Within r2SCAN meta-GGA, a film of crystalline Ti$_{3}$YN$_{4}$ on amorphous HfO$_{2}$, interfacial oxygen 2 nm⁻² (remark: a learned potential made the glass) is found to have a Φ$_{m}$ of the separated electrode of 4.708 eV and an unrelaxed work of adhesion of 3.674 J m-2.